First-principles data

- triclinic C30H24MnN4O8 (P-1, triclinic): r2SCAN+rVV10 electric field gradient Vzz at Mn 2.22 ×10²¹ V/m², manganese electric field gradient (EFG) asymmetry parameter 0.74, abs(CQ) for Mn 17.7 MHz, position of the highest-frequency peak in the manganese NQR spectrum 4.90 MHz
- Sr4AgGa (C2/c): r2SCAN electric field gradient Vzz at Ag 6.06 ×10²¹ V/m², silver electric field gradient (EFG) asymmetry parameter 0.15, electric field gradient Vzz at Ga 5.25 ×10²¹ V/m², gallium electric field gradient (EFG) asymmetry parameter 0.42, abs(CQ) for Ga 21.7 MHz, position of the highest-frequency peak in the gallium NQR spectrum 11.2 MHz